Within DFT-HSE06, oxygen interstitial in a-InGaZnO4 (site with a peroxide configuration at q = 0, one O bonded to two Ga (1.95, 2.16 Å), the other to Zn (1.99 Å) and Ga (2.03 Å)) (remark: a learned potential made the glass; not checked against measurements, and a related check on crystals missed; the RPA puts such levels lower in energy; one site in one model; includes a lasting rearrangement of the glass) is found to have a charge-state transition level (0/2-) under the CBM of 0.53 eV.
A Li interstitial complexed with a Si-site vacancy (Li_i–V_Si) in alpha-quartz silica (charge -2, spin 1/2, about C1 symmetry, nucleus: O with 2 Si at 1.60 to 1.65 Å, 4.83 Å from the atom with the most spin) was studied in r2SCAN on HSE06 geometries (remark: HSE06, which gave the structure, may spread the hole too far; in a test radical the isotropic part was over 25% off the all-electron value), where its ¹⁷O A_iso equals -5.18 MHz and its electron–nuclear dipolar coupling constant T for ¹⁷O (A∥ = A_iso + 2T) equals -2.60 MHz.